optB86b-vdW on r²SCAN geometries gives an interstitial cobalt atom (Co_i) in titanium aluminum carbide (Ti2AlC) (P63/mmc) a magnetic moment of Co of 0.0 μB.
RPBE on rescaled PBEsol geometries predicts that the solute Co on the (110) surface of molybdenum (Mo) (Im-3m) (Co incorporated in the step-edge row by replacing one Mo, Co–Co spacing 8.1 Å along the step, steps running along [1-11] between 11.5 Å terraces on non-reconstructed vicinal (5 4 -1)) has a magnetic moment of Co of 1.0 μB.
optB86b-vdW on r²SCAN geometries predicts that vacancy-assisted cobalt migration in divanadium nitride (V2N) (P-31m) (V-site substitutional–vacancy pair, vacancy also on the V site) has a magnetic moment of Co (in the lowest state) of 0.0 μB.
optB86b-vdW on r²SCAN geometries predicts that substitutional cobalt on the silicon site (CoSi) in pentatitanium trisilicide (Ti5Si3) (P63/mcm) has a magnetic moment of Co of 0.0 μB.
PBEsol on r²SCAN geometries predicts that substitutional cobalt on the tantalum site (CoTa) in tantalum hemicarbide (Ta2C) (P-3m1) has a magnetic moment of Co of 0.0 μB.
r²SCAN predicts that Co on Al's site at the antiphase boundary on (110) in IrAl intermetallic (Pm-3m) (1/2[1-11] shift, after a sideways translation away from the ideal geometry) (remark: an electronic state is unsure; a structure wasn't relaxed in its final electronic state) has a magnetic moment of Co (on the site nearest the fault plane) of 2.11 μB and a magnetic moment of Co (far from the fault) of 2.04 μB.
RPBE on r²SCAN geometries predicts that Co_i diffusion in tungsten mononitride (WN) (Pm-3m) has a magnetic moment of Co (at the transition state) of 0.44 μB.
r²SCAN predicts that Co migration by the interstitial mechanism in Ti2N (P42/mnm) has a magnetic moment of Co (at the transition state) of 0.29 μB, a relaxation volume (at the transition state) of 9.8 Å³, a shortest Co-Ti distance (at the transition state) of 2.07 Å and a shortest Co-N distance (at the transition state) of 2.20 Å.